monoclinic HfO2 (#14), Pd_Hf, net spin moment: 0 μB for charge -2, 1 μB for charge -3 by HISS (remark: the host also self-traps holes; such values missed their lab check) -> emission width at 0 K (hole capture at charge -3) 0.62 eV